Simulation summary

r2SCAN+rVV10 gives the (001) surface of KPdVO4 (P4/n) a surface energy σ of 0.18 J/m².
r2SCAN gives the (201) surface of SnMoO4 (P213) a surface energy σ of 0.24 J/m².
r2SCAN predicts that the (10-14) surface plane of B14O (R3m) (remark: may be polar) has a surface energy σ of 1.79 J/m².
r2SCAN gives the (21-31) surface of Ba2Pd3Ag14 (R-3m) a surface energy σ of 0.95 J/m².
r2SCAN+rVV10 gives the (0001) surface of NaMoAs2 (P-6m2) a surface energy σ of 0.74 J/m².
r2SCAN gives the (111) surface of SrLa2Ga2O7 (Ama2) a surface energy σ of 1.26 J/m².
r2SCAN+U+rVV10 predicts that the (100) surface plane of copper(I) perrhenate (I-4) has a surface energy σ of 0.31 J/m².
r2SCAN gives the (100) surface plane of Zn2GaF7 (P-1) a surface energy σ of 0.58 J/m².
r2SCAN predicts that the (11-20) surface plane of Ca3GeO (R-3m) (remark: may be polar) has a surface energy σ of 1.33 J/m².
r2SCAN+rVV10 gives the (110) surface plane of Ac2MgZrTe6 (P2_1/c) a surface energy σ of 0.60 J/m².
r2SCAN predicts that the (210) surface plane of Li2ZnF4 (Fd-3m) has a surface energy σ of 0.67 J/m².
r2SCAN gives the (221) surface of Pt2CoAl (P4/mmm) a surface energy σ of 2.01 J/m².
r2SCAN predicts that the (131) surface plane of Lu2Hf3N6 (C2/m) has a surface energy σ of 1.32 J/m².
r2SCAN predicts that the (10-11) surface plane of TaNbN2 (P6_3mc) has a surface energy σ of 2.73 J/m².
r2SCAN+rVV10 gives the (33-1) surface of InGaTe3 (Cc) a surface energy σ of 0.42 J/m².
r2SCAN predicts that the (103) surface of Li2NbO3 (Immm) has a surface energy σ of 0.93 J/m².